Simulation summary

OFR2 gives cubic ZnPd<sub>2</sub>Ag in Fm-3m a density of states within about 0.2 eV of the Fermi level of 0.191 states/eV per atom and a mean Fermi velocity of 9.369 10⁵ m/s.
r2SCAN predicts that trigonal Ti<sub>9</sub>Al<sub>3</sub>C<sub>2</sub>N in P-3m1 (-3.6% (10-10) biaxial strain) has a volume of 13.7 Å³ per atom.
PET-OMat-S+D3(BJ) (machine-learned potential) predicts that C2H7ClN4O5 in P21/c (at 4 GPa) has a volume of 8.3 Å³ per atom.
r2SCAN predicts that rhombohedral FePtO<sub>3</sub> in R-3 (remark: not the ground state) has a density of states within about 0.2 eV of the Fermi level of 0.771 states/eV per atom and a largest spin moment on one atom of 3.741 μB.
r2SCAN+rVV10 predicts that monoclinic ordered Sn<sub>0.5</sub>Ge<sub>0.5</sub>S<sub>0.5</sub>Se<sub>0.5</sub> in P2<sub>1</sub>/m (+2% biaxial (001) strain at constant perpendicular cell length) has an energy relative to the unstrained cell of 4.959 meV/atom and a mean in-plane stress, positive in tension of 1.685 GPa.
PET-MAD-S 1.6 (machine-learned potential) predicts that FrKLiAuTe2 in P3m1 has a shear modulus (Hill average) of 13.79 GPa, a Young's modulus (Hill average) of 34.70 GPa, an elastic constant C11 of 55.82 GPa, an elastic constant C12 of 25.10 GPa, an elastic constant C13 of 8.79 GPa and an elastic constant C33 of 32.26 GPa.
HSE06 gives BaAu2VSe4 in I222 (spins alternating (110) planes) a largest spin moment on one atom of 1.161 μB.
HSE06 predicts that rhombohedral MgLa<sub>2</sub>SiO<sub>6</sub> in R-3 (-3.6% biaxial (0001) strain at constant perpendicular cell length) has a mean distance to the nearest neighbour of 1.923 Å, a shortest distance from La to its first shell of neighbours of 2.493 Å and a longest distance from La to its first shell of neighbours of 2.706 Å.